formula	symmetry	system	theory	remark	highest-frequency Γ mode without LO–TO splitting [cm^-1]
trigonal ordered Mg$_{0.5}$Zn$_{0.5}$Se	P3m1, No. 156	+1.6% isotropic strain within the (0001) plane	DFT-PBEsol	without LO-TO splitting	286